Simulation summary

When the reaction N(surface) + H2O(g) + 1/2 H2(g) → O(surface) + NH3(g) on initially pristine NbN (100), with 10.3 N per nm² replaced by O (0.78 nm² cell) is calculated with rev-vdW-DF2//r²SCAN+rVV10 (remark: not checked against measurements; a rebuilt layer, which a real surface needn't reach), the cumulative average reaction energy up to this coverage, starting from zero is -0.32 eV and the average ΔE of reaction over the coverage range from 7.7 per nm² to the present coverage is -0.43 eV.

We ran DFT-LDA on rock salt ZnO with Al on 12.5% of the cation sites and compensating vacancies on 6.25% of the cation sites (stress-free, one quasi-random Zn39Al6O48 cell) and found that its cell parameter a is 4.178 Å.

When the recoil ejection of Hf from the surface of monoclinic HfO2 (-111) slab, initially bare and then modified by exchanging O for 2 Cl (3.1 per nm²) (kick along the outward normal to the Hf atom, which has 5 Hf-O and 1 Hf-Cl bonds to the surface and lies 2.63 Å below the highest atom, 1.31 nm² cell at 0 K, one trajectory after a recoil of 22.56 eV, the departing fragment being the kicked atoms with any ligands that hung on them, less any that have broken away) is calculated with r²SCAN molecular dynamics (remark: may be off, as the trajectory didn't conserve energy well), the restoring force on the departing fragment at 109.86 fs is 2.77 eV/Å, the restoring force on the departing fragment at 137.34 fs is 4.16 eV/Å, the restoring force on the departing fragment at 183.61 fs is 0.38 eV/Å, the restoring force on the departing fragment at 259.21 fs is -3.25 eV/Å, the restoring force on the departing fragment at 321.28 fs is 1.86 eV/Å and the restoring force on the departing fragment at 391.73 fs is 0.40 eV/Å.

When interstitial Nb in Ti3SiC2 (space group P63/mmc) is calculated with optB86b-vdW on r²SCAN geometries (remark: not checked against measurements; a lower, disordered structure isn't counted; it pushes an atom of Ti off its site), the heat of solution of Nb from bulk niobium is 2.64 eV.

When an F atom (bonded to Ti, and to Ru of the surface; one of 2 alike) of intact adsorbed TiF4 on Ru(0001), with a quarter layer of O in hcp hollows (2×2) (coverage 0.99 per nm²) is calculated with RPBE ΔSCF on r²SCAN+rVV10 geometries (remark: not checked against measurements; a bond of the surface opens), the F 1s binding energy shift relative to F bonded to Ti in gas-phase TiF4 (work function of the adsorbate-free surface added) is -3.93 eV.

We ran r²SCAN ΔSCF on HSE06 geometries on an N atom (bonded to 3 Ga at 1.87 to 1.94 Å and 1 Ge at 2.03 Å; bonded to the added Ge; 1.6 Å into the GaN from the interface at the Ga face (0001) of GaN) at a Ga dangling bond (backed by three N) with Ge in place of the Ga (charge 0; 0.4 Å into the GaN from the interface at the Ga face (0001) of GaN) in a stack of SiO2 on the polar faces of GaN (remark: atoms' shifts narrowly missed their lab check; one small model of the interface) and found that its N 1s core-level shift (CLS) referenced to the same atom in the defect-free cell is -0.05 eV.

When gaseous NbF5(py) (name: pentafluoro(pyridine)niobium) is calculated with ωB97M-V//ωB97X-D3(BJ) (remark: not checked against measurements), the vertical IE is 10.61 eV, the adiabatic ionisation energy is 10.20 eV, the EA_vert is 0.77 eV, the adiabatic EA is 1.37 eV and the anion vertical detachment energy is 2.04 eV.

We ran DFT (r2SCAN) on a Zr atom occupying a Si lattice site neighboring the O self-interstitial in low quartz (silica) (in its lowest form at each charge) (remark: depends on the cell's size; not checked against measurements) and found that its min eig(P_ij), elastic dipole tensor, q = -2, E_F − E_VBM = 0 (positive for expansion) is 0.7 eV, its elastic dipole P_mid (intermediate eigenvalue, positive for outward expansion of the crystal), charge -2, E_F = VBM is 8.3 eV and its highest principal component of the elastic dipole tensor, P_max (charge state -2, Fermi level at the valence band maximum, positive for expansion of the host) is 18.6 eV.

We ran B3LYP-D4/C-PCM on the second transition state in the aqueous cleavage of the Si-O bond of Si(CH3)(OH)2-OSi(OH)3 (a cluster model of a low-k organosilicate) by two HF (3 further explicit waters, etchant at 1 mol/L, its parts already together, associative path; at this point: Si-O breaks and 2 H transfers) and found that its Si–O(leaving group) distance is 1.901 Å and its unsigned wavenumber of the imaginary mode is 521 1/cm.

We ran DFT (r2SCAN) on a Zn atom (bonded to 5 O; to 4 O without the defect; 3.60 Å from the defect) at interstitial H (charge -1; as H on metal; nearest metals Ga at 1.6 Å, Zn at 1.7 Å, Zn at 2.7 Å, Ga at 2.7 Å and Ga at 3.2 Å) in non-crystalline Ga-Zn oxide of metal composition Ga:Zn = 1:1 (remark: not checked against measurements; a learned potential made the glass; usually not the lowest form at this charge; includes a lasting rearrangement of the glass; without the cell's charged background, about 0.2 eV higher per unit of positive charge; with the core hole its sign may differ) and found that its initial-state zinc 1s core-electron binding energy minus its mean value in the film without defects is -0.51 eV and its initial-state Zn 1s core-level binding energy shift relative to the same atom in the defect-free structure is -0.51 eV.

When the reaction Hf(N(CH3)2)Cp(NH)* → HfCp(NH)* + N(CH3)2* on Hf/N-terminated HfN(100) is calculated with optB88-vdW//rev-vdW-DF2 (remark: this method puts whole depositions too far uphill), the ΔE_rxn (species adsorbed separately) is 0.74 eV.

When a shorted thin-film capacitor of wurtzite-structured Al0.67Sc0.33N(0001) with Rh-terminated RhAl(001) as top and bottom electrodes (8 cation planes thick, ordered alloy with zigzag chains of the rarer cation, CsCl-type RhAl strained to fit the film, abrupt single-domain model, polarized from bottom to top, with one N moved from the film's outermost layer into the electrode at the bottom interface, one per 83 Å², neutral cell, planes counted from the interface that the polarization points away from) is calculated with r²SCAN+rVV10 (remark: not checked against measurements; the electrode is strained by up to 5.3%), the average Bader charge of the cations in cation plane 7 is 2.22 e and the average Bader charge of the cations in cation plane 8 is 2.14 e.